Ga1 Hf2 Mn2 (space group P4/mbm) was studied in r2SCAN + spin-orbit coupling, where its orbital moments (spins along c, Hf) equals -0.033 μB, its orbital moments (spins along c, Mn) equals -0.006 μB, its orbital moments (spins along c, Ga) equals -0.009 μB, its orbital moments (spins along [110], Hf) equals -0.025 μB and its orbital moments (spins along [110], Ga) equals -0.002 μB.
Within DFT (r2SCAN), nickel on a 6H-SiC(0001) substrate is found to have an interface energy of 0.94 J/m².
Within DFT (r2SCAN), Ni5Rh2Pt2 (space group C2/m) is found to have a field gradient Vzz (Pt) of -1.89 ×10²¹ V/m² and a field gradient's asymmetry (Pt) of 0.88.
Within r2SCAN + spin-orbit coupling, Bi2 Fe1 Ga1 O6 (space group Cm) is found to have a magnetic anisotropy constant of 0.039 MJ/m³ and a magnetic anisotropy energy of 0.032 meV per magnetic atom.
Holes in pyrochlore lutetium stannate was studied in HSE06 + spin-orbit coupling, where its Seebeck coefficient at 300 K (doping 1e+18 per cm³) equals 677 μV/K, its Seebeck coefficient at 300 K (doping 1e+19 per cm³) equals 480 μV/K, its Seebeck coefficient at 300 K (doping 1e+20 per cm³) equals 288 μV/K and its Seebeck coefficient at 300 K (doping 1e+21 per cm³) equals 116 μV/K.
Ir2 Zr3 (space group P3̄m1) was studied in DFT (r2SCAN), where its field gradient Vzz (Ir) equals 1.27 ×10²¹ V/m², its field gradient's asymmetry (Ir) equals 0.00, its quadrupole coupling size (Ir) equals 25.1 MHz and its highest NQR line (Ir) equals 12.6 MHz.
Within DFT (r2SCAN), Au1 Ga4 Ir3 Sr2 (space group P4̄m2) is found to have a field gradient Vzz (Au) of 25.1 ×10²¹ V/m² and a field gradient's asymmetry (Au) of 0.00.
Within DFT (r2SCAN), the 197Au Mössbauer spectrum of Au1 Ca4 Ni1 (space group C2/c) is found to have a quadrupole splitting (Au) of 0.76 mm/s, a field gradient Vzz (Au) of 7.03 ×10²¹ V/m² and a field gradient's asymmetry (Au) of 0.29.
SrCa2SbO6 (space group P1) was studied in r2SCAN shifted to the HSE06 gap, where its direct absorption at 589 nm equals 18 per μm.
Within r2SCAN with HSE06 band edges, AuIn2 on ZnO(10-10) (remark: this method failed its lab check) is found to have an electron barrier of 0.06 eV.
Within r2SCAN + spin-orbit coupling, LaFe2Ge2 (space group I4/mmm) is found to have an orbital moments (spins along c, La) of 0.001 μB, an orbital moments (spins along c, Fe) of 0.076 μB, an orbital moments (spins along a, La) of -0.013 μB and an orbital moments (spins along a, Fe) of 0.085 μB.
Within r2SCAN + spin-orbit coupling, Gd1 Rb2 S4 Sc1 (space group P3̄m1) is found to have a magnetic anisotropy constant of 0.0058 MJ/m³ and a magnetic anisotropy energy of 0.0075 meV per magnetic atom.
The 197Au Mössbauer spectrum of Au2 Zn8 Zr1 (space group Immm) was studied in DFT (r2SCAN), where its quadrupole splitting (Au) equals -1.32 mm/s, its field gradient Vzz (Au) equals -12.3 ×10²¹ V/m² and its field gradient's asymmetry (Au) equals 0.26.
Cr1 Pt6 Ti1 (space group P4/mmm) was studied in r2SCAN + spin-orbit coupling, where its orbital moments (spins along c, Ti) equals -0.033 μB, its orbital moments (spins along a, Ti) equals -0.028 μB and its orbital moments (spins along a, Cr) equals 0.068 μB.
The 193Ir Mössbauer spectrum of Ba2Ir2Ga5 (space group P4/mmm) was studied in DFT (r2SCAN), where its quadrupole splitting (Ir) equals 1.70 mm/s, its field gradient Vzz (Ir) equals 11.0 ×10²¹ V/m² and its field gradient's asymmetry (Ir) equals 0.00.
Mo_Nb in lithium hexachloroniobate (space group R3̄) (in the growth regime where the defect forms most readily) was studied in r2SCAN+rVV10 with HSE06 band edges (remark: The perfect crystal gains by a distortion that a defect or a carrier set off in another calculation, so it is probably unstable at 0 K, and these numbers are for the undistorted form), where its formation energy with Fermi level at valence band top (charge +1) equals -0.61 eV, its formation energy with Fermi level at valence band top (charge 0) equals 0.99 eV, its formation energy with Fermi level at valence band top (charge -1) equals 3.28 eV and its formation energy with Fermi level at valence band top (charge -2) equals 6.41 eV.
Within r2SCAN + spin-orbit coupling, Hf2Co2Sn (space group Cmmm) is found to have an orbital moments (spins along a, Hf) of -0.011 μB, an orbital moments (spins along c, Hf) of -0.010 μB and an orbital moments (spins along c, Co) of 0.058 μB.
Cl_O in calcium gallate (space group Pna2₁) (Wyckoff position 4a (0.09, 0.13, 0.52)) was studied in r2SCAN with HSE06 band edges, where its unpaired electrons (charge +1) equals 0.00, its unpaired electrons (charge 0) equals 1 and its unpaired electrons (charge -1) equals 0.00.
a L12 ThRh₃(110)/rhombohedral Ba₂BiSbO₆(112̄0) Schottky contact was studied in r2SCAN+rVV10 with HSE06 band edges (remark: this method failed a lab check: a barrier's change between two metals on one substrate), where its electron barrier equals 0.70 eV.
The 197Au Mössbauer spectrum of Au2 Sb2 Sr3 (space group C2/m) was studied in r2SCAN+rVV10, where its quadrupole splitting (Au) equals 4.06 mm/s, its field gradient Vzz (Au) equals 38.0 ×10²¹ V/m² and its field gradient's asymmetry (Au) equals 0.22.
Within r2SCAN0, Au1 Er1 (space group Pm3̄m) is found to have a formation energy of -0.94 eV per atom.
The 197Au Mössbauer spectrum of Au2 Fe1 Pd5 (space group I4/mmm) was studied in DFT (r2SCAN), where its quadrupole splitting (Au) equals 0.85 mm/s, its field gradient Vzz (Au) equals 7.94 ×10²¹ V/m² and its field gradient's asymmetry (Au) equals 0.27.
Cr2 Ir1 Rh6 (space group C2/m) was studied in DFT (r2SCAN), where its quadrupole coupling size (Ir) equals 142 MHz and its highest NQR line (Ir) equals 71.3 MHz.
Within r2SCAN + spin-orbit coupling, Ca1 La3 Ni14 (space group R3m) is found to have a magnetic anisotropy constant of 0.026 MJ/m³ and a magnetic anisotropy energy of 0.0042 meV per magnetic atom.
Au2 Co1 La4 (space group C2/m) was studied in DFT (r2SCAN), where its field gradient Vzz (Au) equals 12.1 ×10²¹ V/m² and its field gradient's asymmetry (Au) equals 0.48.
Within r2SCAN + spin-orbit coupling, Cr1 Ni2 Pd6 (space group C2/m) is found to have a magnetic anisotropy constant of 0.37 MJ/m³ and a magnetic anisotropy energy of 0.098 meV per magnetic atom.
Within r2SCAN+rVV10, Hg1 P1 Sb1 Sn3 (space group P2₁/m) is found to have a field gradient Vzz (Hg) of -4.08 ×10²¹ V/m², a field gradient's asymmetry (Hg) of 0.45, a quadrupole coupling size (Hg) of 38.2 MHz, a highest NQR line (Hg) of 19.7 MHz and a field gradient's asymmetry (Sb) of 0.11.
Within HSE06 + spin-orbit coupling, holes in Hf2 Ni1 S4 (space group Cm) is found to have a Seebeck coefficient at 300 K (doping 1e+18 per cm³) of 475 μV/K, a Seebeck coefficient at 300 K (doping 1e+19 per cm³) of 283 μV/K, a Seebeck coefficient at 300 K (doping 1e+20 per cm³) of 129 μV/K and a Seebeck coefficient at 300 K (doping 1e+21 per cm³) of 50 μV/K.
Y_Ba in barium yttrium tantalate (space group I4/m) (in the growth regime where the defect forms most readily) was studied in r2SCAN with HSE06 band edges (remark: further charges may be stable), where its formation energy with Fermi level in mid gap equals 0.17 eV.
Ni1 Pt1 Sn2 Zn3 (space group P6₃/mmc) was studied in DFT (r2SCAN), where its field gradient Vzz (Pt) equals -7.33 ×10²¹ V/m² and its field gradient's asymmetry (Pt) equals 0.00.
The 193Ir Mössbauer spectrum of Ga2 Ir1 La1 Ru1 (space group I4̄m2) was studied in DFT (r2SCAN), where its quadrupole splitting (Ir) equals 4.63 mm/s, its field gradient Vzz (Ir) equals 30.0 ×10²¹ V/m² and its field gradient's asymmetry (Ir) equals 0.00.
a tetragonal CuMnAs(001)/tetragonal niobium phosphide (001) junction was studied in r2SCAN+rVV10 (remark: the work of separation and contact potential missed their lab checks), where its work of separation equals 2.56 J/m², its shortest distance across equals 2.21 Å and its contact potential equals 0.19 eV.